Calculated properties

Ge2Sc2Te5 (P-3m1), +3% uniaxial strain along [1-100] | DFT-LDA | volume: 27.6 Å³ per atom
GeSiCSn (R3m), -2% biaxial strain in the (0001) plane | DFT (PBE) | strain normal to the (0001) plane: 0.685 %
titanium orthosilicate (Ima2) | DFT (PBEsol) | formation energy: -2.94 eV per atom
GaAlN2 (P3m1), P3m1 order with 17% unlike pairs | DFT (PBE) (remark: doubtful: it includes the strain energy of another functional's geometry) | energy relative to the P3m1 order with 33% unlike pairs: -0.221 meV/atom